Computed values

Task: estimate the r2SCAN+rVV10 result for Pnma IrGe(001) on F-43m ZnS(100) (remark: this method failed a lab check: work of separation).
Answer: work of separation 1.23 J/m²